First-principles data

Calculations on an O atom (bonded to 2 In, 1 Ga and 1 Zn; 2.49 Å from the defect) at interstitial H (charge -1; as H on metal; nearest metals Ga at 1.9 Å, Ga at 2.0 Å, In at 2.0 Å, Zn at 2.6 Å and In at 3.3 Å) in non-crystalline In–Ga–Zn oxide with [In]:[Ga]:[Zn] = 2:3:1 with LAK on r2SCAN geometries (remark: such values missed their lab check; a learned potential made the glass; usually not the lowest form at this charge; the sign means little, as η is near 1) yield a quadrupole coupling C_Q of ¹⁷O of -2.16 MHz.
Calculations on an O atom (bonded to 3 In and 1 Ga; 3.69 Å from the defect) at interstitial H (charge -1; as H on metal; nearest metals Ga at 1.7 Å, Zn at 2.2 Å, In at 2.2 Å, Zn at 2.8 Å and In at 3.1 Å) in amorphous In-Ga-Zn oxide (In:Ga:Zn = 1:1:2) with r2SCAN (remark: such values missed their lab check; a learned potential made the glass; usually not the lowest form at this charge) yield a quadrupole coupling C_Q of ¹⁷O of 1.69 MHz and a field-gradient asymmetry η of 0.77.
Calculations on an O atom (bonded to 2 In and 2 Zn; 3.35 Å from the defect) at an O vacancy (charge 0; the missing O was bonded to 1 In, 1 Ga and 2 Zn; nearest metals Ga at 1.6 Å, Zn at 1.7 Å, In at 2.1 Å, Zn at 2.6 Å and Ga at 3.3 Å) in non-crystalline In–Ga–Zn oxide with [In]:[Ga]:[Zn] = 1:1:4 with HSE06 on r2SCAN geometries (remark: such values missed their lab check; a learned potential made the glass; the sign means little, as η is near 1) yield a quadrupole coupling C_Q of ¹⁷O of 2.32 MHz.
With r2SCAN, we obtain for an O atom (bonded to 1 In and 3 Zn; 3.13 Å from the defect) at an O vacancy (charge 0; the missing O was bonded to 3 In and 1 Zn; nearest metals Zn at 1.9 Å, In at 1.9 Å, In at 2.1 Å, In at 2.3 Å and Ga at 3.3 Å) in amorphous In-Ga-Zn oxide (In:Ga:Zn = 2:1:3) (remark: such values missed their lab check; a learned potential made the glass) a quadrupole coupling C_Q of ¹⁷O of -2.04 MHz and a field-gradient asymmetry η of 0.11.
Calculations on an O atom (bonded to 2 In and 2 Zn; 2.93 Å from the defect) at interstitial H (charge -1; as a hydroxyl; nearest metals Zn at 2.5 Å, Zn at 2.7 Å, In at 2.8 Å, In at 2.8 Å and In at 3.0 Å) in amorphous indium-zinc oxide (1:1 In:Zn) with HSE06 on r2SCAN geometries (remark: such values missed their lab check; a learned potential made the glass; it may ionize in a larger cell; metals trap two of the electrons, and in HSE06 such forms are almost never as stable as charge +1) yield a quadrupole coupling C_Q of ¹⁷O of -3.32 MHz.
Calculations on an O atom (bonded to 2 In and 2 Zn; 3.15 Å from the defect) at an O vacancy holding two H (charge 0; as two H on metals; the missing O was bonded to 1 In and 2 Zn; nearest metals Zn at 2.0 Å, In at 2.0 Å, Zn at 2.3 Å, In at 3.2 Å and Ga at 3.5 Å) in non-crystalline In–Ga–Zn oxide with [In]:[Ga]:[Zn] = 3:1:2 with LAK on r2SCAN geometries (remark: such values missed their lab check; a learned potential made the glass) yield a quadrupole coupling C_Q of ¹⁷O of 2.50 MHz.
Calculations on an O atom (bonded to 1 In and 3 Zn; 3.65 Å from the defect) at an O vacancy holding one H (charge -1; as H on metal; the missing O was bonded to 1 In and 3 Zn; nearest metals Zn at 1.6 Å, Zn at 1.9 Å, In at 2.1 Å, Zn at 2.5 Å and Zn at 3.1 Å) in amorphous indium-zinc oxide (1:5 In:Zn) with HSE06 on r2SCAN geometries (remark: such values missed their lab check; a learned potential made the glass; it may ionize in a larger cell; metals trap two of the electrons, and in HSE06 such forms are almost never as stable as charge +1) yield a quadrupole coupling C_Q of ¹⁷O of -2.66 MHz.
With HSE06 on r2SCAN geometries, we obtain for an O atom (bonded to 2 In and 1 Ga; 3.05 Å from the defect) at interstitial H (charge -1; as a hydroxyl; nearest metals Ga at 2.5 Å, Ga at 2.6 Å, In at 2.9 Å, In at 3.1 Å and Ga at 3.3 Å) in amorphous indium-gallium oxide (1:2 In:Ga) (remark: such values missed their lab check; a learned potential made the glass; it may ionize in a larger cell; metals trap two of the electrons, and in HSE06 such forms are almost never as stable as charge +1) a quadrupole coupling C_Q of ¹⁷O of -4.58 MHz.
With r2SCAN, we obtain for an O atom (bonded to 3 Ga; 2.96 Å from the defect) at an O vacancy with one H 2.9 Å away (charge -1; as H on metal; the missing O was bonded to 3 Ga; the metals nearest to the vacant site are Ga at 1.6 Å, Ga at 1.6 Å, Ga at 2.1 Å, Ga at 3.4 Å and Ga at 3.4 Å) in amorphous gallium-zinc oxide (5:1 Ga:Zn) (remark: such values missed their lab check; a learned potential made the glass; metals trap two of the electrons) a quadrupole coupling C_Q of ¹⁷O of 5.68 MHz and a field-gradient asymmetry η of 0.34.
With LAK on r2SCAN geometries, we obtain for an O atom (bonded to 3 Ga; 2.81 Å from the defect) at an O vacancy holding one H (charge +1; as H on metal; the missing O was bonded to 3 Ga; nearest metals Ga at 1.9 Å, Ga at 1.9 Å, Ga at 2.2 Å, Ga at 3.2 Å and Ga at 3.4 Å) in a-Ga2O3 (remark: such values missed their lab check; a learned potential made the glass) a quadrupole coupling C_Q of ¹⁷O of 4.80 MHz.
With LAK on r2SCAN geometries, we obtain for an O atom (bonded to 3 In and 1 Zn; 3.93 Å from the defect) at interstitial H (charge -1; as a hydroxyl; nearest metals Zn at 2.4 Å, In at 2.6 Å, In at 2.7 Å, In at 3.0 Å and In at 3.3 Å) in non-crystalline In–Ga–Zn oxide with [In]:[Ga]:[Zn] = 4:1:1 (remark: such values missed their lab check; a learned potential made the glass; metals trap two of the electrons, and in HSE06 such forms are almost never as stable as charge +1; includes a lasting rearrangement of the glass) a quadrupole coupling C_Q of ¹⁷O of 3.23 MHz.
With HSE06 on r2SCAN geometries, we obtain for an O atom (bonded to 4 In and 1 Ga; 2.94 Å from the defect) at interstitial H (charge -1; as H on metal; nearest metals Ga at 1.6 Å, In at 2.1 Å, In at 2.6 Å, In at 3.2 Å and In at 3.5 Å) in amorphous indium-gallium oxide (2:1 In:Ga) (remark: such values missed their lab check; a learned potential made the glass; usually not the lowest form at this charge; the sign means little, as η is near 1) a quadrupole coupling C_Q of ¹⁷O of 2.69 MHz.
Calculations on an O atom (bonded to 1 Ga and 2 Zn; 2.79 Å from the defect) at an O vacancy (charge 0; the missing O was bonded to 2 In, 1 Ga and 1 Zn; nearest metals Ga at 1.5 Å, In at 2.1 Å, In at 2.6 Å, Zn at 2.9 Å and Zn at 3.0 Å) in non-crystalline In–Ga–Zn oxide with [In]:[Ga]:[Zn] = 3:2:1 with HSE06 on r2SCAN geometries (remark: such values missed their lab check; a learned potential made the glass) yield a quadrupole coupling C_Q of ¹⁷O of -3.23 MHz.
Calculations on an O atom (bonded to 1 Ga and 2 Zn at 1.82 to 1.93 Å) in amorphous gallium-zinc oxide (1:5 Ga:Zn) (undefected host, quenched structure no. 5) with LAK on r2SCAN geometries (remark: such values missed their lab check; a learned potential made the glass) yield a quadrupole coupling C_Q of ¹⁷O of 5.48 MHz.
With r2SCAN with semicore states, we obtain for an O atom (bonded to 1 In, 1 Ga and 2 Zn at 1.94 to 2.28 Å) in non-crystalline In–Ga–Zn oxide with [In]:[Ga]:[Zn] = 3:1:1 (undefected host, quenched structure no. 7) (remark: such values missed their lab check; a learned potential made the glass) a quadrupole coupling C_Q of ¹⁷O of -2.48 MHz.
With HSE06 on r2SCAN geometries, we obtain for an O atom (bonded to 2 In and 2 Zn; 3.24 Å from the defect) at interstitial H (charge -1; as H on metal; nearest metals Zn at 1.7 Å, In at 1.9 Å, Zn at 2.5 Å, Ga at 2.9 Å and In at 3.2 Å) in non-crystalline In–Ga–Zn oxide with [In]:[Ga]:[Zn] = 5:1:3 (remark: such values missed their lab check; a learned potential made the glass; usually not the lowest form at this charge) a quadrupole coupling C_Q of ¹⁷O of 2.97 MHz.